{"compound": "Sc3Zr3MnAs2", "space_group": "P31m", "system": "neutral manganese on the arsenic site, 27-atom cell", "method": "PBEsol+DMFT", "largest local d moment surviving at long times in the paramagnet [Bohr magnetons]": 2.592, "max. d-shell μ_inst [Bohr magnetons]": 3.037}